Simulation summary

## Ta$_3$W$_2$N$_5$ [Amm2], neutral Ta monovacancy (site 3 of 3), 50-atom simulation cell, with respect to the elemental phases
PET-MAD-S 1.6 (machine-learned potential) results
defect formation energy: 0.43 eV

## MgIn2GeO6 [R3], neutral In-on-Mg antisite, 40-atom cell, from the pure elements
DFT (LDA) results
remark: doubtful: it includes the strain energy of another functional's geometry
defect formation energy: 3.93 eV

## HfTiN [P3m1], neutral Hf monovacancy, 27-atom simulation cell, with respect to the elemental phases
DFT-PBEsol results
defect formation energy: 3.63 eV

## Mn2Fe5Ni3 [P2/m], neutral Ni-on-Mn antisite, 40-atom cell, from the pure elements
PET-OMat-S (machine-learned potential) results
defect formation energy: -0.19 eV

## Hf$_2$TiNi$_4$Ge$_4$ [Immm], neutral Ge monovacancy (9-fold site), 33-atom simulation cell, with respect to the elemental phases
hybrid DFT (HSE06) results
remark: doubtful: it includes the strain energy of another functional's geometry
defect formation energy: 2.67 eV

## Nb$_2$Ru$_2$Au [P4/mbm], neutral Ru-on-Nb antisite defect, 30-atom simulation cell, with respect to the elemental phases
DFT (r2SCAN) results
defect formation energy: 1.53 eV

## Fr$_2$GeAs$_2$ [C2/c], neutral Ge interstitial, 30-atom simulation cell, with respect to the elemental phases
mBEEF results
remark: doubtful: it includes the strain energy of another functional's geometry
defect formation energy: 2.01 eV

## Ca$_4$MgAg$_3$ [P4/mmm], neutral Mg-on-Ca antisite defect, 32-atom simulation cell, with respect to the elemental phases
DFT (r2SCAN) results
defect formation energy: 0.25 eV

## B3NPAs [Cm], neutral N-on-As antisite, 24-atom cell, from the pure elements
hybrid DFT (HSE06) results
remark: doubtful: it includes the strain energy of another functional's geometry
defect formation energy: -0.18 eV

## Hf$_2$CoNi$_3$Si$_4$ [P-4m2], neutral Ni-on-Hf antisite defect, 40-atom simulation cell, with respect to the elemental phases
r2SCAN+rVV10 results
remark: doubtful: it includes the strain energy of another functional's geometry
defect formation energy: 3.63 eV

## AuAg$_4$Al [Cmmm], neutral Au-on-Al antisite defect, 36-atom simulation cell, with respect to the elemental phases
hybrid DFT (HSE06) results
remark: doubtful: it includes the strain energy of another functional's geometry
defect formation energy: 0.32 eV

## Pb$_2$Cd$_5$Te$_7$ [P1], neutral Cd monovacancy (site 1 of 5), 28-atom simulation cell, with respect to the elemental phases
TM results
remark: doubtful: it includes the strain energy of another functional's geometry
defect formation energy: 1.54 eV

## CuIrCl$_6$ [C2/m], neutral Ir monovacancy, 32-atom simulation cell, with respect to the elemental phases
HSE06+D3(BJ) results
remark: doubtful: it includes the strain energy of another functional's geometry
defect formation energy: 6.25 eV

## PdAu3Al [C2/m], neutral Pd-on-Au antisite (next to 4 Al, 8 Au and 1 Pd), 30-atom cell, from the pure elements
DFT (LDA) results
remark: doubtful: it includes the strain energy of another functional's geometry
defect formation energy: -0.52 eV

## ScAl$_2$P$_3$ [P-6m2], neutral Al-on-Sc antisite defect, 24-atom simulation cell, with respect to the elemental phases
PET-OMat-S (machine-learned potential) results
defect formation energy: 2.48 eV

## Ti$_8$ZnSb$_2$ [P-1], neutral Ti monovacancy (site 2 of 4), 33-atom simulation cell, with respect to the elemental phases
hybrid DFT (HSE06) results
remark: doubtful: it includes the strain energy of another functional's geometry
defect formation energy: 1.62 eV

## Ga$_6$NP$_3$As$_2$ [Pm], neutral As monovacancy (site 1 of 2), 24-atom simulation cell, with respect to the elemental phases
PBEsol+D3(BJ) results
remark: doubtful: it includes the strain energy of another functional's geometry
defect formation energy: 2.73 eV

## V$_2$Pt$_3$ [I4/mmm], neutral C interstitial, in the platinum-rich limit, using a cell of 25 atoms
r2SCAN+SOC results
remark: doubtful: it includes the strain energy of another functional's geometry
defect formation energy: 0.78 eV

## Zr$_3$Ir$_2$RhAl$_3$ [P31m], neutral Al-on-Zr antisite defect, 27-atom simulation cell, with respect to the elemental phases
DFT (r2SCAN) results
defect formation energy: 1.09 eV

## LaPd$_6$Bi [P4/mmm], neutral La monovacancy, 32-atom simulation cell, with respect to the elemental phases
PET-OMAD-S (machine-learned potential) results
defect formation energy: 4.07 eV

## Ba$_3$Zr$_2$TiO$_9$ [P-3m1], neutral O monovacancy (next to 2 Zr), 30-atom simulation cell, with respect to the elemental phases
DFT (LDA) results
remark: doubtful: it includes the strain energy of another functional's geometry
defect formation energy: 6.79 eV

## KTlSe$_2$ [I4/mcm], neutral K monovacancy, 32-atom simulation cell, with respect to the elemental phases
DFT-PBEsol results
defect formation energy: 3.11 eV

## Ta$_2$W$_2$MoN$_5$ [P-6m2], neutral Mo monovacancy, 40-atom simulation cell, with respect to the elemental phases
DFT (r2SCAN) results
defect formation energy: -1.68 eV

## Pb$_7$S$_2$Se$_5$ [C2/m], neutral Se monovacancy (site 1 of 3), 42-atom simulation cell, with respect to the elemental phases
DFT-PBEsol results
defect formation energy: 2.14 eV